Calculated properties

| formula | case | theory | remark | result |
|---|---|---|---|---|
| TiO2 (anatase, 8 f.u.) with 1 of the Ti sites occupied by Mg and 1 of the O sites vacant | lowest-energy configuration found, zero stress, space group Cm, ideal anatase axes with a ≤ b | DFT-LDA | not checked against measurements; the anatase cell is probably only metastable | a-axis length 3.694 Å; lattice parameter b 3.830 Å; cell length c 9.762 Å; V/f.u. 34.50 Å3; largest deviation of α, β or γ from 90° 2.4 degrees |
| isolated W adatom at the B-type step (triangular microfacet) on Rh(111) | - | r²SCAN+rVV10 | the adatom is metastable, as it's lower once it enters or rearranges the surface; the slab's magnetism may be an artefact | ΔE(terrace → step foot) -1.132 eV |